Calculated properties

We ran DFT-HSE06 on Cd2Zn4S5Te (P3) and found that its calculated smallest direct gap is 2.652 eV.
We ran DFT-PBEsol on CdAs2 (I4122) (+1.6% biaxial strain in the (100) plane, other dimensions held) and found that its calculated band gap is 0.15 eV. As measured, unstrained CdAs2 (I4122) has a band gap of 1.0 eV (298 K).
When tetragonal InAlTe2 (I4/mcm, No. 140) (initially I4/mcm) is calculated with vdW-DF-cx (remark: doubtful: it includes the strain energy of another functional's geometry), the energy of formation is -0.39 eV per atom.
When tetragonal Pd6AlSb (P4/mmm, No. 123) is calculated with DFT-r2SCAN, the density of states within about 0.4 eV of the Fermi level is 0.422 states/eV per atom.
We ran PET-MAD-S 1.6 (machine-learned potential) on tetragonal K2InGaTe4 (I-4, No. 82) (ordering with I-4 symmetry, 33% of pairs unlike) (remark: doubtful: the cells may differ in a second way, such as a distortion that only some of them made, so their differences needn't come from the stated change) and found that its energy relative to the I-4 order with 100% unlike pairs is -1.771 meV/atom.
We ran DFT-PBEsol on tetragonal PuPd2Si2 (I4/mmm, No. 139) and found that its lattice constant a is 4.022 Å, its lattice constant c is 10.25 Å, its density is 10.28 g/cm³, its mean distance to the nearest neighbour is 2.526 Å, its shortest distance from Si to its first shell of neighbours is 2.329 Å and its longest distance from Si to its first shell of neighbours is 2.449 Å.
We ran DFT-HSE06 on WC-type vanadium monocarbide and found that its density of states within about 0.2 eV of the Fermi level is 0.178 states/eV per atom, its spin polarisation near the Fermi level is 16.12 % and its largest spin moment on one atom is 0.907 μB.
When tetragonal Ti3AuIn2 (P4/mmm, No. 123) (+3% biaxial strain parallel to (001)) is calculated with PET-OMat-S (machine-learned potential), the volume is 19.0 Å³ per atom.
We ran DFT-r2SCAN on rhombohedral ruthenium metal (Ru) (R-3m, No. 166) and found that its density of states within about 0.2 eV of the Fermi level is 0.842 states/eV per atom and its mean Fermi velocity is 5.577 10⁵ m/s.
We ran DFT-PBEsol on trigonal InMnVF6 (P312, No. 149) ([11-20] axis strained uniaxially by -2.4%) and found that its volume is 16.3 Å³ per atom.
We ran DFT-PBEsol on double perovskite Ca2LaNbO6 and found that its mean electron mass is 1.12 electron masses.
We ran DFT-r2SCAN on Be2Zn5S7 (R3m) and found that its mean electron mass is 0.27 electron masses.
When CoNi2O4 (Fd-3m) (on the lattice of CoFe2O4) is calculated with DFT-r2SCAN, the density of states within about 0.4 eV of the Fermi level is 0.653 states/eV per atom, the spin polarisation near the Fermi level is 61.73 % and the largest spin moment on one atom is 2.516 μB.
When monoclinic In2Ga3P5 (Cm, No. 8) (same cell size and shape as In2Ga3As5) is calculated with DFT-HSE06, the mean distance to the nearest neighbour is 2.490 Å and the mean distance from the P site to its 4 nearest neighbours is 2.533 Å.
When tetragonal PdNiSn4 (P4/mmm, No. 123) ([001] axis strained uniaxially by +2.25%) is calculated with BLYP, the density of states within about 0.2 eV of the Fermi level is 0.500 states/eV per atom, the energy relative to the unstrained cell is 2.808 meV/atom and the uniaxial stress, positive in tension is 1.486 GPa.
When hexagonal ZnAt2 (P63mc, No. 186) is calculated with GAM (remark: doubtful), the mean electron mass is 0.10 electron masses.